First-principles data

triclinic ordered GeSe0.875S0.125 (space group P-1, no. 2), (-112) facet by r²SCAN+rVV10 -> surface energy 0.3 J/m2
monoclinic Ba2O8Sn3 (space group P2_1/m, no. 11), gap: HSE06, wavelength: 589, thickness: 500 by r²SCAN with independent particles and HSE06's gap, at long wavelengths -> long-wave refractive index by independent particles 1.794, long-wave birefringence by independent particles 0.059